LAK on r2SCAN geometries predicts that an O atom (bonded to 2 In and 1 Ga; 2.89 Å from the defect) at interstitial H (charge +1; as a hydroxyl; nearest metals Zn at 2.4 Å, In at 2.5 Å, In at 2.7 Å, Ga at 3.0 Å and In at 3.0 Å) in a-In–Ga–Zn–O with cation ratio In:Ga:Zn = 3:1:2 (remark: such values missed their lab check; a learned potential made the glass; the sign means little, as η is near 1) has a nuclear quadrupole coupling constant C_Q of ¹⁷O of 4.89 MHz. ωB97M-V//ωB97X-D3(BJ) gives the gas-phase dissociation In(OH)3⁻ → In(OH)2 + OH⁻ (remark: not checked against measurements) a dissociation energy at 0 K of 3.12 eV. PBEsol gives 6-atom In nucleus on an Al(111) substrate (lowest-energy geometry found, no chemical reaction with the support) (remark: the same calculation in r2SCAN+rVV10 missed its lab check; a larger cell may hold a lower, longer shape; a cluster changed between flat and heaped in this method) a per-atom dissociation energy of the supported cluster into isolated adatoms of 0.25 eV, a dissociation energy for loss of one atom as an isolated adatom of 0.34 eV, an average binding energy per atom of the supported cluster, free-atom reference (positive = bound) of 2.76 eV, an energy cost of dividing into two surface-bound clusters with 4 and 2 atoms of 0.45 eV and an energy cost of dividing into two surface-bound clusters with 3 and 3 atoms of 0.48 eV. rev-vdW-DF2//r2SCAN+rVV10 predicts that the reaction [C4H7O2]* + Ru(tmm)(CO)3 → [C4H7O2]Ru(tmm)(CO)2* + CO (Ru(tmm)(CO)3 = tricarbonyl(trimethylenemethane)ruthenium) at a full inhibitor layer of butanoic acid (bound by nPrCOOH + OH* → C4H7O2* + H2O; 0.7 per nm²) on methyl-terminated amorphous SiO2 with residual OH (2.8 Si-CH3 and 1.4 OH per nm²), a model of SiOCH (supercell area of 1.45 nm²) (remark: not checked against measurements; one patch of a glass that a learned potential made; the slab may have a lower form) has an energy of the adsorbed products relative to the separated reactants of 0.94 eV and a net reaction energy with reactants and products at infinite separation of 1.11 eV. CCSD(T)//ωB97X-D3(BJ) gives gaseous AsFBr (name: bromofluoroarsenic) (remark: not checked against measurements) a vertical ionization potential of 8.75 eV, a first adiabatic ionization energy of 8.64 eV and an electron affinity (vertical) of 1.36 eV. transition-state theory on HSE06-D3(BJ)//r2SCAN+rVV10 gives the reaction [C2H3O2]* + Hf(NMe2)4 → NMe2* + [C2H3O2]Hf(NMe2)3* (Hf(NMe2)4 = tetrakis(dimethylamido)hafnium) at a full inhibitor layer of acetic acid (bound by AcOH + OH* → C2H3O2* + H2O; 5.4 per nm²), less one molecule per cell, on amorphous Al2O3 with 7.2 OH per nm² (1.11 nm² cell, gas at 10 Pa) (remark: not checked against measurements; one patch of a glass that a learned potential made; the reference layer relaxed to a lower form; the slab has a lower form; with estimated vibrations) a k_B T² d ln k/dT for the reaction from the adsorbed state at 250 °C of 1.90 eV, a log10 of the first-order rate constant for reaction of the adsorbed species, in s⁻¹, at 250 °C of -5.2 and a log10(forward TOF / s⁻¹) at 250 °C, without the back reaction of -15.1. r2SCAN+rVV10 predicts that a C atom (bonded to 3 C and Ru; one of 2 alike) of intact adsorbed tricarbonyl(2,3-dimethylbutadiene)ruthenium on hydroxylated monoclinic HfO2(-111), with 2.3 terminal OH and 2.3 bridging OH per nm² (coverage 0.76 per nm²) has a shortest C-C bond distance of 1.43 angstrom, a C-C bond length (max) of 1.50 angstrom, a C–Ru bond length of 2.22 angstrom and a height z (z = 0 at the top heavy atom of the adsorbate-free surface) of 3.2 angstrom. r2SCAN-D4//ωB97X-D3(BJ) predicts that gaseous Ru(OAc)3⁺ (triplet, cation of: tris(acetato)ruthenium) (remark: the singlet is spin-contaminated, so the true gap is probably about twice this) has a triplet-to-singlet electronic energy change of 0.35 eV. scalar-relativistic r2SCAN predicts that an isolated pair of neutral N and Nb atoms (lowest electronic state found) has a HOMO eigenvalue at an interatomic distance of 0.45 Å of -3.82 eV, a HOMO eigenvalue at an interatomic distance of 0.5 Å of -3.59 eV, a HOMO eigenvalue at an interatomic distance of 0.6 Å of -3.41 eV, a HOMO eigenvalue at an interatomic distance of 0.7 Å of -2.43 eV, a HOMO eigenvalue at an interatomic distance of 0.8 Å of -2.95 eV and a HOMO eigenvalue at an interatomic distance of 0.9 Å of -2.29 eV. ωB97M-V/SMD//B3LYP-D4 with 12 explicit outer waters and a learned potential's vibrations predicts that the aqueous conversion of [ZrCl3(OH)(H2O)2] (octahedral, singlet) to [ZrCl3(OH)(H2O)3] (pentagonal bipyramidal, singlet) (balanced by liquid water) (remark: not checked against measurements; unsure by about 10 kJ/mol) has a standard-state Gibbs free energy change (25 °C) of 14.0 kJ mol⁻¹. PBEsol + a wind-force scattering model predicts that the migration of a substitutional Mo impurity atom into a neighboring V_Cu in Cu in #225 (jump distance 2.53 Å, fractional displacement (0, 0.5, 0.5)) (remark: the same calculation in r2SCAN missed its lab check; not relaxed in its magnetic state) has an electron-wind parameter K = ρZ_wind for I ∥ jump vector, counted negative when the wind drives the atom along the electron flow of -989 micro-ohm cm. G₀W₀@r2SCAN + r2SCAN relaxation energies gives Au_In in ZnInGaO4 in #160 (remark: spin-orbit coupling matters here, and is left out; less sure for a partly filled d or f shell; the host's gap may be too narrow; not converged with the cell's size; not checked against measurements) a (2+/+) CTL above the VBM of 1.47 eV, a (+/0) CTL above the VBM of 1.83 eV and a (0/-) CTL above the VBM of 3.09 eV.